Computed values

a Ga dangling bond (backed by three N) near the interface of Al2SiO5 on GaN(0001), 0.9 Å into the GaN from interface 1, the Ga face, (0001), of GaN against Al2SiO5, total charge 0, reaction: among the atoms of Ga• + H2, a step that breaks H-H and forms Ga-H by r²SCAN + harmonic transition-state theory (remark: one path at one site in one model; a more direct path may be much lower; only H's modes are counted; no tunnelling; not checked against measurements) -> H/D KIE for the forward step at 125 °C 4.4, H/D KIE for the forward step at 400 °C 2.6
amorphous In-Zn oxide (In:Zn = 1:1), O atom (neighbours Zn at 1.90 Å (which has 4 O), Zn at 1.99 Å (5 O), In at 2.03 Å (4 O); 3.15 Å from the defect) at an O vacancy holding one H (charge +1; as H on metal; the missing O was bonded to 1 In and 2 Zn; nearest metals Zn at 1.8 Å, Zn at 1.9 Å, In at 2.4 Å, In at 3.4 Å and Zn at 3.5 Å) by LAK on r²SCAN geometries (remark: such values missed their lab check; a learned potential made the glass) -> ¹⁷O quadrupolar coupling constant C_Q -3.17 MHz, asymmetry ηQ of the quadrupole coupling tensor 0.75